{"compound": "Ta2CoB2", "space_group": "P4/mbm", "system": "(210) surface", "method": "DFT-PBEsol", "WF [eV]": 4.76}